When Ca3Zr2Ta2O12 (P-1) is calculated with DFT (r2SCAN), the magnetic moment is 0.00 μB/atom. We ran DFT (r2SCAN) on a TaB(112) slab (I41/amd) and found that its work function is 4.35 eV. When TaB (Cmcm) is measured, the work function is 2.89 eV.